r2SCAN on HSE06 geometries predicts that the Al_Zr–C_O complex in monoclinic ZrO2 (No. 14) (charge 0, spin 1/2, on the O site with 3 Zr at a mean 2.09 Å, about C1 symmetry, nucleus: Zr with 7 O at 2.03 to 2.34 Å, 3.31 Å from the atom with the most spin) (remark: this charge is never the stable one; the isotropic part lacks core polarization; in a test radical the isotropic part was over 25% off the all-electron value) has a ⁹¹Zr dipolar hyperfine term T (A∥ = a_iso + 2T) of -1.44 MHz.

r2SCAN on HSE06 geometries predicts that the O_N–Ti_Al complex in w-AlN (charge +1, spin 1/2, about Cs symmetry, nucleus: Ti with 3 N at 1.94 to 2.07 Å and 1 O at 2.10 Å, part of the defect and with the most spin) (remark: transition-metal guests' couplings missed their lab check; much of the isotropic part may be the PAW potential's error; the orbital term is left out, and may be large; in a test radical the isotropic part was over 25% off the all-electron value) has an isotropic hyperfine parameter a for ⁴⁷Ti of 26.1 MHz.

r2SCAN+rVV10 gives the reaction O-Si(OEt)3* + H2O + H2O → O-Si(OH)(OEt)2* + EtOH + H2O (co-reactant's ligand exchange; following O-H* + Si(OEt)4 → O-Si(OEt)3* + EtOH; the grafted Si is bonded to one O of the surface) on α-cristobalite SiO2(101) with 4.9 single silanols per nm² (1.63 nm² cell) a zero-point correction to Ea from the adsorbed state of -0.09 eV, a zero-point vibrational energy (ZPVE) correction to the TS energy, relative to the separated reactants of 0.11 eV, a zero-point correction to the co-adsorption energy of both molecules before reaction of 0.21 eV and a zero-point vibrational contribution to the energy of reaction, from isolated reactants to isolated products of 0.03 eV.

DFT-r2SCAN predicts that vacancy-mediated vanadium diffusion in RuSi (No. 221) (substituting for Ru, as a complex with a vacant Ru site) (remark: this method missed its lab check; an upper bound) has an Ea for diffusion at constant cv of 3.53 eV.